Computed values

Within RPBE//rev-vdW-DF2, CHCHCHC* → CCHCHC* + H* on the Al-terminated θ-CuAl2(001) surface is found to have an activation barrier from the adsorbed reactant of 1.36 eV.
Within optB88-vdW//rev-vdW-DF2, MoO(CH3)Cl2(ads) → MoO(CH3)Cl(ads) + Cl(ads) on the Mo(110) surface (remark: the same calculation in rev-vdW-DF2 missed its lab check; a bond is so stretched that an adsorbate may be little more than its pieces) is found to have an activation barrier from the adsorbed reactant of 0.12 eV.
the dissociation step Al(CH3CH(CH2)CH3)2F(ad) → Al(CH3CH(CH2)CH3)2(ad) + F(ad) on the Al/Rh-terminated RhAl(110) slab was studied in optB88-vdW//rev-vdW-DF2 (remark: the same calculation in rev-vdW-DF2 missed its lab check), where its activation barrier from the adsorbed reactant equals 0.87 eV and its energy of the transition state relative to the gas-phase reactant equals -1.36 eV.
Within RPBE//rev-vdW-DF2, the reaction MoO(NH3)Cl4* → MoO(NH2)Cl4* + H* on Mo/N-terminated β-Mo2N(001) (remark: a much lower path may exist) is found to have an activation barrier from the adsorbed reactant of 2.74 eV.
Within r2SCAN+rVV10//rev-vdW-DF2, the reaction Ir(MeCp)(chd)* → Ir(chd)* + (MeCp)* on Ir(111) (chd: 1,3-cyclohexadiene) (remark: the same calculation in rev-vdW-DF2 missed its lab check; the path may rise further; only an estimate, as no saddle converged) is found to have an activation barrier from the adsorbed reactant of 0.25 eV and an energy of the transition state relative to the gas-phase reactant of -1.32 eV.
CH3NC(CH3)NCH(ads) → CH3NC(CH3)NC(ads) + H(ads) on the Ni(111) surface was studied in rev-vdW-DF2 (remark: this method missed its lab check), where its activation barrier from the adsorbed reactant equals 0.49 eV.
H transfer to the surface, SiHOC(CH3)(CHC(CH3)(O))* → SiOC(CH3)(CHC(CH3)(O))* + H*, on Cu(111) was studied in RPBE//rev-vdW-DF2, where its activation barrier from the adsorbed reactant equals 0.57 eV.
CH2NCCH(ads) → CHCNCH(ads) + H(ads) on the Ru(10-11) surface was studied in rev-vdW-DF2 (remark: this method missed its lab check), where its activation barrier from the adsorbed reactant equals 0.74 eV and its energy of the transition state relative to the gas-phase reactant equals -3.87 eV.
the reaction SiBr* → Br* + Si* on Si-terminated C49-TiSi2(021) (axes a < c < b) was studied in optB88-vdW//rev-vdW-DF2 (remark: the same calculation in rev-vdW-DF2 missed its lab check), where its activation barrier from the adsorbed reactant equals 0.58 eV.
Within RPBE//rev-vdW-DF2, the reaction Ti(N(CH3)2)3(NH2)(Cp)* → Ti(HN(CH3)2)(N(CH3)2)2Cp(NH)* on N/Ti-terminated TiN(100) (remark: further bonds break past the saddle) is found to have an activation barrier from the adsorbed reactant of 0.20 eV.
Al(acac)I* dissociation to AlI* and acac* on Al/Ir-terminated IrAl(110) (acac: acetylacetonate) was studied in r2SCAN+rVV10//rev-vdW-DF2 (remark: the same calculation in rev-vdW-DF2 missed its lab check; DFT didn't follow the whole path), where its activation barrier from the adsorbed reactant equals 1.57 eV.
Within RPBE//rev-vdW-DF2, the reaction AlH(N(CH3)3)* → Al(N(CH3)3)* + H* on Al-terminated RuAl(100) is found to have an activation barrier from the adsorbed reactant of 0.70 eV.
the reaction CH2CCH* → CHCCH* + H* on Si-terminated CoSi2(111) was studied in r2SCAN+rVV10//rev-vdW-DF2 (remark: the same calculation in rev-vdW-DF2 missed its lab check), where its activation barrier from the adsorbed reactant equals 1.36 eV.
Within RPBE//rev-vdW-DF2, the reaction CH2N* → CH2* + N* on Al-terminated Al3Ta(110) is found to have an activation barrier from the adsorbed reactant of 1.23 eV.
the reaction SiHI2* → SiI2* + H* on Co/Si-terminated CoSi(100) was studied in RPBE//rev-vdW-DF2, where its activation barrier from the adsorbed reactant equals 0.03 eV.
the elementary step cyclo[CH(SiCl2)CHCHCHCH]* → C5H5* + SiCl2* on TiSi(210) (Si termination, cell axes b < c < a) was studied in optB88-vdW//rev-vdW-DF2 (remark: the same calculation in rev-vdW-DF2 missed its lab check; the saddle has no imaginary mode on a rigid slab; the saddle is mainly another motion than the bond's breaking), where its activation barrier from the adsorbed reactant equals 0.40 eV.
Within RPBE//rev-vdW-DF2, the reaction Mo(cyclo[CCHCHCHCH])* → Mo* + cyclo[CCHCHCHCH]* on Si-terminated tetragonal MoSi2(112) is found to have an activation barrier from the adsorbed reactant of 2.85 eV.
the surface dissociation step Al(CH3)ClI* + * → Al(CH3)Cl* + I* on Al/Sc-terminated Al3Sc(111) was studied in RPBE//rev-vdW-DF2, where its activation barrier from the adsorbed reactant equals 0.09 eV and its energy of the transition state relative to the gas-phase reactant equals -0.99 eV.
CCCCC(ads) → CCC(ads) + C2(ads) on IrSi(011) with Si termination, axes b < a < c was studied in RPBE//rev-vdW-DF2, where its activation barrier from the adsorbed reactant equals 1.47 eV.
Within r2SCAN+rVV10//rev-vdW-DF2, N(CH3)2* dissociation to CH3NCH2* + H* over ε-TaN(10-11) with N termination (remark: the same calculation in rev-vdW-DF2 missed its lab check) is found to have an activation barrier from the adsorbed reactant of 1.02 eV.
H elimination from cyclo[CH2CH2CH2CH2CH2CH2]* to give cyclo[CH2CH2CH2CH2CH2CH]* + H* on the Si-terminated (112) face of tetragonal WSi2 was studied in optB88-vdW//rev-vdW-DF2 (remark: the same calculation in rev-vdW-DF2 missed its lab check), where its activation barrier from the adsorbed reactant equals 1.41 eV and its energy of the transition state relative to the gas-phase reactant equals 0.84 eV.
the reaction Al(C2H5)(Cp)* → Al(Cp)* + C2H5* on Al-terminated Al3Ti(110) was studied in r2SCAN+rVV10//rev-vdW-DF2 (remark: the same calculation in rev-vdW-DF2 missed its lab check; the saddle has no imaginary mode on a rigid slab), where its activation barrier from the adsorbed reactant equals 0.04 eV.
the reaction SiFN(CH3)2* → SiN(CH3)2* + F* on Ni-terminated δ-Ni2Si(100) (axes b < a < c) was studied in optB88-vdW//rev-vdW-DF2 (remark: the same calculation in rev-vdW-DF2 missed its lab check), where its activation barrier from the adsorbed reactant equals 1.28 eV.
Within rev-vdW-DF2, the surface dissociation step CH3C(C)CH3* + * → CH3C(C)CH2* + H* on Al/Co-terminated CoAl(110) (remark: this method missed its lab check) is found to have an activation barrier from the adsorbed reactant of 1.05 eV.
Within optB88-vdW//rev-vdW-DF2, cleavage of hydrogen from surface-bound MoO(OH), with MoO2 and H both staying adsorbed, on Mo5Si3(110) terminated by silicon (remark: the same calculation in rev-vdW-DF2 missed its lab check) is found to have an activation barrier from the adsorbed reactant of 1.03 eV.
the surface reaction CH2* → CH* + H* on the Si-terminated PtSi(011) surface (axes b < a < c) was studied in optB88-vdW//rev-vdW-DF2 (remark: the same calculation in rev-vdW-DF2 missed its lab check), where its activation barrier from the adsorbed reactant equals 1.85 eV.
Within RPBE//rev-vdW-DF2, the reaction Ru(Me-amd)(CO)* → Ru(CO)* + Me-amd* on Ru/Si-terminated CsCl-type RuSi(110) (Me-amd: N,N'-dimethylacetamidinate) is found to have an activation barrier from the adsorbed reactant of 0.76 eV.
the conversion of adsorbed Hf(NH3)Cl4 to adsorbed Hf(HCl)(NH2)Cl3 on the Hf/N-terminated HfN(100) surface was studied in RPBE//rev-vdW-DF2 (remark: the program warned about an electronic state), where its activation barrier from the adsorbed reactant equals 1.64 eV.
NH3(ads) → NH2(ads) + H(ads) on the W(110) surface was studied in RPBE//rev-vdW-DF2, where its activation barrier from the adsorbed reactant equals 1.00 eV and its energy of the transition state relative to the gas-phase reactant equals 0.24 eV.
Within rev-vdW-DF2, the reaction CH3NC* → CH3N* + C* on Al-terminated γ-TiAl(110) (remark: this method missed its lab check) is found to have an activation barrier from the adsorbed reactant of 0.81 eV.
Within rev-vdW-DF2, the reaction Rh(C2H4)2(acac)* → Rh(CH3C(O)CHC(CH2)O)(C2H4)2* + H* on Rh(111) (acac: acetylacetonate) (remark: this method missed its lab check; it probably has a faster way to split) is found to have an activation barrier from the adsorbed reactant of 0.45 eV and an energy of the transition state relative to the gas-phase reactant of -2.02 eV.
Within r2SCAN+rVV10//rev-vdW-DF2, SiCl2N(CH3)2* ⟶ SiClN(CH3)2* + Cl* at the Si-terminated (011) facet of RhSi (MnP structure type, lattice constants b < a < c) (remark: the same calculation in rev-vdW-DF2 missed its lab check) is found to have an activation barrier from the adsorbed reactant of 0.31 eV.